Simulation summary

Formula  System  Method  Distance of the primary knock-on atom (PKA) from its initial position at 26.78 fs [Å]  Distance of the primary knock-on atom (PKA) from its initial position at 40.1 fs [Å]  Distance of the primary knock-on atom (PKA) from its initial position at 57.73 fs [Å]  Distance of the primary knock-on atom (PKA) from its initial position at 88.48 fs [Å]  Distance of the primary knock-on atom (PKA) from its initial position at 130.59 fs [Å]  Distance of the primary knock-on atom (PKA) from its initial position at 196.66 fs [Å]
silicon nitride  struck N lattice atom, β-Si3N4, 182-atom supercell, T = 0 K, single 20.6 eV recoil event, site not on a 3-fold axis, coordinated by 3 Si, initial velocity ≈3° from [0001] and 34° from the vector to a bonded atom, N lying 2.9 Å along and 0.1 Å off the recoil line  r2SCAN molecular dynamics  1.94  1.75  1.75  1.96  1.72  1.32